Q: What does r2SCAN give for LaIrCu (#74)?
A: The cell volume per atom is 18.3 Å^3/atom.

Task: estimate the r2SCAN+rVV10 result for Ba6RhP2Br3 (C2/m).
Answer: electric field gradient Vzz at Rh -0.161 ×10²¹ V/m², η of the EFG at Rh 0.57, electric field gradient Vzz at P 1.55 ×10²¹ V/m² and η of the EFG at P 0.01

Task: estimate the HSE06 result for MnNbVO6 (#29).
Answer: calculated minimum direct energy gap 2.26 eV

Task: estimate the r2SCAN+U result for CoSbF5 (C2/c).
Answer: mean Co Bader volume 9.5 Å^3, mean Sb Bader volume 17.6 Å^3 and mean F Bader volume 13.3 Å^3